1. SrIrF<sub>6</sub> (No. 148): PBEsol average nearest-neighbor distance 1.996 Å
2. Pb<sub>5</sub>CdS<sub>5</sub>Se (No. 156), +2% [0001] uniaxial strain, lateral dimensions fixed: HSE06 average nearest-neighbor distance 2.897 Å, shortest S nearest-neighbour distance 2.734 Å, largest S–ligand distance in the first coordination shell 3.101 Å